Calculated properties

zinc on the hafnium site near the interface of a-HfO<sub>2</sub> on a-InGa<sub>3</sub>Zn<sub>2</sub>O<sub>8</sub>, distance to interface 2 = 0.9 Å, in a-HfO<sub>2</sub>, O coordination number 6
functional: HISS
remark: one site in one model; a metastable level in HSE06; the same calculation in HSE06 missed its lab check
(-1/-2) charge transition level above the a-InGa<sub>3</sub>Zn<sub>2</sub>O<sub>8</sub> VBM: 1.80 eV

interstitial O atom in the vicinity of the a-Al<sub>2</sub>O<sub>3</sub>/a-InGa<sub>3</sub>Zn<sub>2</sub>O<sub>8</sub> interface, z = 6.9 Å into a-InGa<sub>3</sub>Zn<sub>2</sub>O<sub>8</sub> (z = 0 at interface 2), nearest bonded atoms 2 O at q = +2, 1 Ga and 2 In at q = -2
functional: TASK
remark: one site in one model; a metastable level in HSE06; includes a wider rearrangement of the stack; the defect moves or rebonds away from this site; not converged with the cell's size; its depth differs with its charge; the same calculation in HSE06 missed its lab check
(0/-1) charge transition level above the a-InGa<sub>3</sub>Zn<sub>2</sub>O<sub>8</sub> VBM: 0.32 eV
(-1/-2) charge transition level above the a-InGa<sub>3</sub>Zn<sub>2</sub>O<sub>8</sub> VBM: 0.49 eV